Calculated properties

Crystal	Space group	System	Method	Result
trigonal Co₃Mo₈N₁₂	P-31m	double counting: fixed, bands: r2scan, kelvin: 600	r²SCAN+DMFT at 600 K with a fixed double counting, paramagnetic	gap in the paramagnetic DMFT spectral function 0.0 eV; maximum persistent local moment μ_loc (one Cartesian component, paramagnetic DMFT) 0.89 μB; largest single-axis instantaneous local moment from dynamical mean-field theory 1.67 μB
CuHgO2	P21/c	-	r²SCAN+U	energy by which the lowest altermagnetic ordering is favored over its best non-AM competitor -4.2 meV per magnetic atom
Ba4ZnScRuMoO12	Pmmn	-	r²SCAN+U+rVV10	magnetic moment per atom 0.00 μB per atom
triclinic NiGe₂O₅	P-1	-	r²SCAN+U	ΔEf -1.71 eV per atom
SbAs	P213	-	r2SCAN meta-GGA	shear modulus 10 GPa; Young's modulus 26 GPa
monoclinic copper germanium sulfide(110)	Cc	-	r2SCAN meta-GGA	surface energy 0.44 J m⁻²
tetragonal Mn₂FeS₃	P4/nmm	-	DFT (PBEsol)	ΔEf -0.52 eV per atom
triclinic Ga₂V₅S₈	P1	-	r2SCAN meta-GGA	shear modulus 44 GPa; Young's modulus 108 GPa
monoclinic Sr₃LaWN₅	P2₁/c	-	r2SCAN meta-GGA	atomic volume 18.2 Å³/atom
monoclinic CuNiCoFeO₄	P2₁/m	-	r²SCAN+U	highest magnetic moment on any atom 3.87 μB; μ0M 0.00 T; magnetic energy difference ΔE = E_other − EFM (lowest-energy other order) -67 meV per magnetic atom
cubic Li₂Fe₃Pd₃Ga₈	Pm-3m	-	r2SCAN meta-GGA	atomic volume 13.7 Å³/atom
tetragonal AlPSe₄	I-4	-	r2SCAN meta-GGA	shear modulus 15 GPa; Young's modulus 37 GPa